| compound | space group | system | theory | result |
|---|---|---|---|---|
| RbCu4S3 | P4/mmm | Te substituting for S (8-fold site), 1 in 12 | PBEsol | substitution energy 0.60 eV |
| K2Te | Fm-3m | - | HSE06@PBE | theoretical band gap 2.85 eV |
| cubic TaNbCo4 | F-43m | aluminum substituting for cobalt, site fraction 1/16 | PET-OMat-S (machine-learned potential) | substitution energy -0.76 eV |
| trigonal FeCoPtNi9 | P3m1 | - | PBE | density 10.14 g/cm³; mean distance to the nearest neighbour 2.485 Å; lattice constant a 5.063 Å; lattice constant c 6.183 Å; mean distance from Fe to its 12 nearest neighbours 2.521 Å; mean distance from Co to its 12 nearest neighbours 2.514 Å |
| pyrite-type NiS2 | Pa-3 | (110) surface, 7.8 Å film | PBEsol | work function 5.16 eV |
| Cd2Zn2S3Te | P3m1 | (11-20) surface, 8.1 Å film | PBEsol+D3 | theoretical smallest direct gap 1.568 eV |
| monoclinic Bi2Sb4Se6Te3 | C2/m | atomically thin sheet, N = 2 layers | r2SCAN | theoretical smallest direct gap 0.822 eV |
| 3C-silicon carbide | F-43m | germanium substituting for silicon, site fraction 1/16 | PBE+D2 | substitution energy 1.34 eV |